compound  system  method  remark  isotropic Ge-73 hyperfine coupling constant of the atom with the largest spin density, charge state 0 [MHz]
interstitial H near the Al2O3/Ge(001) interface  2.2 Å into the Ge from interface 2, the lower (001) face of Ge against Al2O3, bonded to 1 O at charge +1, bonded to 1 Ge at charge -1  HSE06  one site in one model; this method missed its lab check  -97.0